Compound	Symmetry	System	measured	Functional	Remark	Work function φ [eV]
STi	-	(112̄0) slab, about 11 Å thick, with Se for the outermost S	-	DFT (PBEsol)	-	3.79
monoclinic MoSeTe	Pm, no. 6	two-dimensional crystal, 2 layers	-	PBE+D3(BJ)	doubtful	4.63
LiTi2O4	Imm2	(010) surface, 10.0 Å film	-	r2SCAN+D3(BJ)	-	2.88
CInTi₂ MAX phase	-	(112̄0)-oriented surface, 4.7 Å film	-	DFT (PBEsol)	-	3.84
rhombohedral AgMg	R3̄m, no. 166	(101̄0)-oriented surface, 6.1 Å film	-	DFT (PBEsol)	-	3.79
rhombohedral Br₂Pd	R3̄m, no. 166	two-dimensional crystal, 1 layer	-	rev-vdW-DF2	-	5.61
L12 Ni₃Pd	-	(1 1 1)-oriented surface, 8.4 Å film	-	WC	-	5.05
NdRh2Si2	I4/mmm	(100) surface, 8.0 Å film	-	DFT (PBE)	-	3.78
rutile VO2	P42/mnm	(100) surface, 6.8 Å film	VO2 (P21/c): work function = 4.81 eV	DFT-LDA	doubtful	5.64
Li5Sn2	R-3m	(0001) surface, 6.6 Å film	-	PBE+SOC	-	2.82
PdNiGeSi	P21/m	(010) surface, 6.9 Å film	-	DFT (PBEsol)	-	4.62
CTa	-	(001) slab, about 11 Å thick, with Zr for the outermost Ta	-	DFT (PBE)	-	2.99
tetragonal CN₄Nb₃Ta₂	I4/mmm, no. 139	(1 1 0)-oriented surface, 6.6 Å film	-	DFT (PBE)	-	2.83
D019 Fe₃Ge	-	(0001)-oriented surface, 6.2 Å film	-	DFT (PBEsol)	-	4.80
trigonal HfN₃TiZr	P3m1, no. 156	(112̄0)-oriented surface, 9.4 Å film	-	optB88-vdW	-	3.30
orthorhombic N₂TaV	Imm2, no. 44	(1 0 0)-oriented surface, 7.1 Å film	-	DFT (PBEsol)	-	4.32